{"formula": "(331)-twin boundary in the C54 form of TiSi₂", "case": "with a the shortest axis and c the longest", "xc": "DFT-PBEsol", "remark": "not checked against measurements", "ideal work of separation [J/m²]": 3.54}
{"formula": "Si(001)-2x1:Cl containing one Ge atom in the subsurface position right below the reaction site", "case": "reaction GeH4(g) + Cl* → H* + GeH3Cl(g) (exchange with a surface group; the two bonds swap partners) at a surface Si atom, 2.36 nm² slab cell", "xc": "r2SCAN+rVV10", "TS distance between the H and Si atoms that become bonded [Å]": 1.59, "TS distance between the Ge and Cl atoms that become bonded [Å]": 2.59, "TS bond length of the H–Ge bond that is cleaved [Å]": 1.85, "TS bond length of the Si–Cl bond that is cleaved [Å]": 2.44, "lower-bound estimate of the transition structure's imaginary frequency [cm⁻¹]": 296}